Crystal, Symmetry, Method, Result
As2Cd2Ra, "I4/mmm, tetragonal", HSE06, theoretical smallest valence-to-conduction band separation at the same k-point 0.60 eV
NaCa2ZrF8, P4/mmm, r2SCAN, V/N 13 Å^3/atom